r2SCAN meta-GGA run on Ta2O5 in Cm, monoclinic, neutral tantalum self-interstitial (Ta_i), Ta-rich environment, 42 atoms per supercell finished: E_f = 2.41 eV